Calculated properties

With PBE0-D3(BJ)/SMD//B3LYP-D4, we obtain for the aqueous cleavage of the Si-N bond of Si(NH2)3-NH2 (a cluster model of silicon nitride) by HF2⁻ (4 further explicit waters, etchant at 1 mol/L, an alternative to the lowest path found, associative path) (remark: this method missed its lab check; ωB97M-V's Si-N barriers are far below those from measured etch rates) an overall free-energy barrier ΔG‡ (25 °C, largest climb from the reactants or any earlier minimum) of 29.9 kJ/mol.
With LC-ωPBE-D3(BJ)/SMD//B3LYP-D4, we obtain for the reaction in which H2O2 in water oxidizes the cadmium–sulfur bond of the CdS model cluster Cd(OH)(H2O)2-SH (3 further explicit waters, etchant at 1 mol/L, a second alternative to the lowest path found, multistep oxidation) (remark: this method missed its lab check; a structure keeps a stray imaginary mode; the metal has fewer neighbors than in many solids, so may react far more easily than its film; the metal may hold too few waters; ωB97M-V's barriers on metals are below measured ones) an overall free-energy barrier ΔG‡ (25 °C, largest climb from the reactants or any earlier minimum) of 161.2 kJ/mol.
With r2SCAN-D4/SMD//B3LYP-D4, we obtain for HF-induced cleavage of the Si-C bond of SiF3-CH2OH in water (cluster model of an as-deposited or plasma-treated low-k film) (with 3 extra explicit water molecules and 1 M etchant, via an associative route other than the lowest route identified) (remark: this method missed its lab check) an overall free-energy barrier ΔG‡ (25 °C, largest climb from the reactants or any earlier minimum) of 114.3 kJ/mol.
With PBE0-D3(BJ)/SMD//B3LYP-D4, we obtain for the reaction in which H2O2 in water oxidizes the indium–arsenic bond of the InAs model cluster In(OH)2(H2O)-AsH2 (4 additional explicit water molecules, 1 M etchant, stepwise oxidation) (remark: this method missed its lab check; B3LYP-D4 and ωB97M-V disagree, so the saddle may be misplaced; the metal has fewer neighbors than in many solids, so may react far more easily than its film; the metal may hold too few waters; ωB97M-V's barriers on metals are below measured ones) an overall free-energy barrier ΔG‡ (25 °C, largest climb from the reactants or any earlier minimum) of 103.5 kJ/mol and a common logarithm of the transition-state theory (TST) rate per bond per second in 1 molar etchant at 25 °C of -5.3.